* (001) intermetallic Ir2Pt surface in #63, 9.6 Å thick layer: DFT-r2SCAN mean nearest-neighbour (NN) spacing 2.657 Å, height difference between the highest and lowest nuclei in the film 7.734 Å, min. internuclear distance 2.623 Å